DFT results

| compound | case | method | remark | result |
|---|---|---|---|---|
| single Cl atom inserted into amorphous Ta2N | in one cell, at the highest saddle of the easiest endless path, with nearby atoms Ta 2.34, Ta 2.38, Ta 2.46, Ta 2.48, Ta 2.57, N 2.68, Ta 2.77, Ta 2.89 Å away, without zero-point energy | RPBE on rescaled r2SCAN geometries | not checked against measurements; a most stable site has a host atom moved to another place, and a lower one may have been missed; for H in metallic glasses such barriers are mostly above the measured ones; a learned potential made the glass | activation energy for diffusion 3.48 eV |
| (2×2)-O/Ru(0001) with 1/4 ML of O at hcp sites | reaction RuO4 → RuO3* + O*, 1.01 nm² cell, gas at 10 Pa | transition-state theory on rev-vdW-DF2//r2SCAN+rVV10 | this method missed its lab check on sticking probabilities; a lower, reacted state exists; its electronic state is in doubt; the product can fall back, so it assumes a further step that takes 1 s | lg(r_net / s⁻¹) per site, competing pathways excluded, T = 150 °C -1.8; lg(r_net / s⁻¹) per site, competing pathways excluded, T = 250 °C -1.4; lg(r_net / s⁻¹) per site, competing pathways excluded, T = 350 °C -1.2; lg(r_net / s⁻¹) per site, competing pathways excluded, T = 450 °C -1.0 |
| amorphous SiO2 with 4.1 OH per nm² | reaction O-H* + O-WCl4* → (O)2WCl3* + HCl (later ligand exchange; following O-H* + WCl5 → O-WCl4* + HCl; the grafted W is bonded to one O and one OH of the surface), 1.45 nm² cell | r2SCAN+rVV10 | one patch of a glass that a learned potential made | ZPE correction to Ea -0.14 eV; zero-point vibrational energy (ZPVE) correction to the reaction energy for forming the separated products -0.17 eV |
| amorphous Al2O3 | reaction Al-O + NH3 → Al-NH2 + H-O of one molecule with one Al-O bond, at one 1.77 Å bond picked as typical, with the attacked Al bonded to 4 O, and the leaving O to 3 Al at angles of 115° and 118° to the bond, in the product | r2SCAN+rVV10 | a learned potential made the glass; other bonds change too; the attacked bond doesn't fully break | Bader charge on the attacked Al atom 2.50 e; atoms-in-molecules (AIM) net charge of the leaving oxygen -1.57 e; partial charge (Bader) on the molecule's N -1.70 e; Bader charge on the transferred H atom 0.64 e |
| polar orthorhombic ZrO2 (space group 29) with cation-site Tb at 6.25% and compensating O vacancies on 1.56% of the O sublattice | stress-free, one quasi-random Zr30Tb2O63 cell | r2SCAN+rVV10 | - | average Born effective charge of Tb 4.04 e; average Born effective charge of Zr 5.35 e; average Born effective charge of O -2.67 e |
| gas-phase dissociative ionization e⁻ + SnMe2I2 → SnMeI2 + CH3⁺ + 2 e⁻ | - | ωB97M-V//ωB97X-D3(BJ) | not checked against measurements | thermochemical threshold Eth(0 K) 12.54 eV |
| c-Si | vanadium in an interstitial position, charge +2, spin 3/2, about Td symmetry, nucleus: Si with 4 Si at 2.34 to 2.42 Å and 1 V at 2.48 Å, 2.48 Å from the atom with the most spin, mean of 4 alike | DD-PBE0 on HSE06 geometries | the isotropic part lacks core polarization | ²⁹Si isotropic hyperfine coupling constant 12.9 MHz; b(²⁹Si) (A∥ = a + 2b) -0.03 MHz |
| gas-phase reaction CH2CHCHCCH2 → CH2CHCCCH2 + H | - | rev-vdW-DF2//PBE0-D3(BJ) | not checked against measurements | enthalpy of reaction at 298 K 350.8 kJ/mol |